DFT results

Q: What does GLLB-SC give for SiC₃ (Imm2, #44) (uniaxially strained by +2% along [100])?
A: The directionally averaged hole effective mass (harmonic mean) is 0.594 m_0.

Q: What does r2SCAN give for Sr₂CrN₃ (P1̄, #2) (P = 6 GPa) (remark: doubtful)?
A: The directionally averaged hole effective mass (harmonic mean) is 2.836 m_0.